Simulation summary

HSE06 on r²SCAN geometries run on amorphous InGaZnO4 (cooled at 270 K/ps), O atom (bonded to 1 In and 2 Zn; 3.49 Å from the defect) at interstitial H (charge +1; as a hydroxyl; nearest metals In at 2.4 Å, In at 2.6 Å, Zn at 2.8 Å, Zn at 2.8 Å and Ga at 2.8 Å) (remark: such values missed their lab check; a learned potential made the glass) finished: ¹⁷O C_Q = 2.58 MHz